Within LAK on r2SCAN geometries, an In atom (bonded to 5 O; 3.96 Å from the defect) at interstitial H (charge -1; as H on metal; nearest metals Ga at 1.5 Å, Ga at 3.2 Å and In at 4.0 Å) in low-density a-InGaZnO4 model with ρ = 4.75 g·cm⁻³ (remark: such values missed their lab check, which had only other elements; a learned potential made the glass; usually not the lowest form at this charge) is found to have a quadrupole coupling C_Q of ¹¹⁵In of -197 MHz.